- rhombohedral MnBO₃ [R3̄c], on the lattice of YbBO3: DFT (PBEsol) reflectance at 589 nm 12.36 %, n(589 nm) 1.672, extinction coefficient k at 589 nm 0.701, n(193 nm) 1.518, extinction coefficient k at 193 nm 0.447
- tetragonal Hf₂Ir₂Co₂InGa [P4̄m2]: DFT (PBEsol) reflectance at 589 nm 50.18 %, n(589 nm) 3.822, extinction coefficient k at 589 nm 2.726, n(193 nm) 1.699, extinction coefficient k at 193 nm 2.297